compound, case, method, remark, average length of the bonds undergoing the stretching vibration [Å]
α-cristobalite SiO2(101) with 4.9 single silanols per nm², "band of the Si-O stretch of OH bonded to Si (one mode per cell) at the reacting site after the step O-H* + Ir(EtCp)(cod) → O-Ir(cod)* + EtCpH (cod = 1,5-cyclooctadiene), 1.6 nm² cell", DFT-PBEsol, another conformer than in r2SCAN+rVV10; the product may have lower forms, 1.637
"dimerized Si(100) slab (2×1 reconstruction, one terminal H per dimer atom)", "band of the C-H stretch of CH bonded to two C and Si (one mode per cell) at the reacting site after the step Si-H* + CoCp2 → Si-C5H5* + CoH(C5H5), 1.2 nm² per periodic cell", rev-vdW-DF2, the product may have lower forms, 1.105
β-Si₃N₄(0001) with NH₂ and NH coverages of 6.0 and 6.0 nm⁻², "band of the antisymmetric Si-N stretch of NH bonded to two Si (mixed with the bend of NH bonded to two Si; 9 modes per cell), 1.5 nm² per periodic cell", DFT-PBEsol, -, 1.718
amorphous InGaZnO₄ surface model (OH coverage = 6.9 nm⁻²), "band of the symmetric Sn-C stretch of CH3 bonded to Sn (one mode per cell) at the reacting site after the step O-SnMe3* + H2O → O-SnMe2(OH)* + CH4 (earlier: SnMe4 binds at O-H and loses Me as CH4), 1.2 nm² per periodic cell", DFT-PBEsol, "one small patch, and a learned potential made the glass; another conformer than in r2SCAN+rVV10; the product may have lower forms", 2.125